DFT results

nitrided SiO₂ on the (0001) and (000-1) faces of 4H-SiC, C dangling bond (backed by three Si) (charge 0; spin moment 1 μB; 1.0 Å into the 4H-SiC from the interface at the C face (000-1) of 4H-SiC; nearest its centre are C at 0.0 Å, Si at 1.8 Å and Si at 1.9 Å) in a stack; PBEsol on HSE06 geometries (remark: atoms' shifts narrowly missed their lab check; one small model of the interface); initial-state C 1s BE with the defect minus that without it, for one atom 0.0 Å from the defect center: 0.47 eV; initial-state Si 2p BE with the defect minus that without it, for one atom 1.8 Å from the defect center: -0.06 eV; defect-induced initial-state Si 2p binding-energy shift for one atom 1.9 Å from the defect center (lower-valued of 2 site types at that distance): -0.07 eV; defect-induced initial-state Si 2p binding-energy shift for one atom 1.9 Å from the defect center (higher-valued of 2 site types at that distance): 0.03 eV; defect-induced initial-state C 1s binding-energy shift averaged over 2 atoms 2.9 Å from the defect center (lower-valued of 2 site types at that distance): 0.04 eV; defect-induced initial-state C 1s binding-energy shift for one atom 2.9 Å from the defect center (higher-valued of 2 site types at that distance): 0.11 eV